Simulation summary

Zn2Ge2P3Sb (space group C2) (-2.4% uniaxial strain along [010]) was studied in PET-MAD-S 1.6 (machine-learned potential), where its min. optical phonon freq. at Γ (imag. as negative) equals 81.75 cm-1.

Rb3ScCl6 (space group R-3) was studied in PET-OMat-S (machine-learned potential), where its heat of formation equals -2.23 eV per atom.

TaS2 (space group R-3m) (-1.6% isotropic strain within the (0001) plane) was studied in rVV10, where its theoretical bandgap equals 0.00 eV.

MgGeP2O8 (space group C2/m) was studied in r2SCAN-L, where its electron effective mass m* equals 0.60 m_0.

Within PET-OMat-S (machine-learned potential), Ba4PbO5 (space group I4) (+3% isotropic strain within the (001) plane) is found to have an energy relative to the unstrained structure of 13.78 meV/atom and an average in-plane stress (σ_xx + σ_yy)/2 (tensile > 0) of 3.180 GPa.

scheelite-type LuAsO4 was studied in r2SCAN+D3(BJ), where its theoretical bandgap equals 4.61 eV.

Ca3AlGa2Si2NbO14 (space group C2) ([100] axis strained uniaxially by +0.5%) was studied in r2SCAN, where its min. optical phonon freq. at Γ (imag. as negative) equals 58.55 cm-1, its mean high-frequency relative permittivity equals 3.286 and its directionally averaged long-wavelength refractive index equals 1.813.

Pb4MgS5 (space group R-3m) was studied in r2SCAN (remark: without LO-TO splitting), where its highest phonon wavenumber at q = 0 (without LO–TO splitting) equals 285 cm-1.

Cu2ZnBr4 (space group P-42m) was studied in revTPSS, where its volume per atom equals 25.0 Å3/atom.

Within v2-sregTM, ScCo2Pb (space group Fm-3m) is found to have an electronic DOS in a window of about ±0.2 eV centered on the Fermi energy of 0.407 states/eV per atom, a Fermi velocity averaged over the Fermi surface of 4.425 10⁵ m/s, a spin polarisation in the vicinity of the Fermi level of 45.74 % and a highest spin magnetic moment among all atomic sites of 0.786 μB.

Within r2SCAN, NaIrF6 (space group R-3) (remark: doubtful: two programs disagree under PBEsol) is found to have a min. optical phonon freq. at Γ (imag. as negative) of -1042 cm-1.

Within WC, 1T-PdTe2 ([11-20] axis strained uniaxially by -2%) is found to have an electronic DOS in a window of about ±0.2 eV centered on the Fermi energy of 0.490 states/eV per atom and a Fermi velocity averaged over the Fermi surface of 6.453 10⁵ m/s.

Within r2SCAN, ordered Zn0.5Cd0.25Hg0.25S0.75Se0.25 (space group Pm) is found to have an electron effective mass m* of 0.12 m_0.

Within MACE-MPA-0 (machine-learned potential), KSeAsS (space group Cc) is found to have a heat of formation of -0.66 eV per atom.

tetragonal zircon BiVO4 (space group I41/amd) was studied in PBEsol, where its highest Γ-point phonon frequency of the simulation cell equals 861.8 cm-1.

Within r2SCAN, RbTaSI4 (space group C2) is found to have a highest Γ-point phonon frequency of the simulation cell of 453.2 cm-1.

Y2RhAuAl4 (space group Amm2) was studied in PBEsol, where its volume per atom equals 18.8 Å3/atom.

Within B3PW91, Ti3PtS4Se2Te2 (space group P1) (constrained to the Sn3PtS4Se2Te2 lattice) (remark: doubtful: a control may not isolate what it is meant to, or may not be quite as described) is found to have a theoretical minimum direct energy gap of 1.613 eV.

WRu2 (space group P-1) was studied in r2SCAN, where its volume per atom equals 14.5 Å3/atom.

Within optB88-vdW, Hf2WIn (space group P4/mmm) is found to have a volume per atom of 20.1 Å3/atom.

Within rMS-RPBEl, TaZnGaMg (space group I-4m2) is found to have a volume per atom of 16.5 Å3/atom.

VMo2TaS8 (space group Pmm2) was studied in LDA, where its theoretical bandgap equals 0.00 eV.

Within PBEsol, AuPt3 (space group Pmmm) is found to have a volume per atom of 15.5 Å3/atom.

Within rSCAN, PbGe7 (space group Pmm2) is found to have an electronic DOS in a window of about ±0.2 eV centered on the Fermi energy of 0.043 states/eV per atom.

Within r2SCAN+D3(BJ), La4AsPCl4 (space group C2/m) (remark: without LO-TO splitting) is found to have a highest phonon wavenumber at q = 0 (without LO–TO splitting) of 277 cm-1.

MgGeN2 (space group I-42d) was studied in LDA, where its volume per atom equals 11.5 Å3/atom.

Within PBEsol, PbZnTe2 (space group P-4m2) (remark: without LO-TO splitting) is found to have a highest phonon wavenumber at q = 0 (without LO–TO splitting) of 174 cm-1.

Within PBEsol, AgNbO3 (space group R-3c) (remark: without LO-TO splitting) is found to have a highest phonon wavenumber at q = 0 (without LO–TO splitting) of 862 cm-1.

Within HSE06, MgTiZr2C (space group P4/mmm) (on the lattice of MgScZr2C) is found to have a theoretical bandgap of 0.00 eV.

Within optPBE-vdW, Sn3Pt2S8Se2 (space group P3m1) ([11-20] axis strained uniaxially by -1.5%) is found to have an energy relative to the unstrained structure of 1.951 meV/atom and a σ (uniaxial, tension positive) of -1.784 GPa.

SrPdCd4 (space group P-6m2) (on the lattice of SrPdAg4) was studied in vdW-DF-cx, where its electronic DOS in a window of about ±0.2 eV centered on the Fermi energy equals 0.507 states/eV per atom.

Within r2SCAN+rVV10, ZrWS2Te2 (space group P3m1) (at a pressure of 6 GPa) is found to have a volume per atom of 21.4 Å3/atom.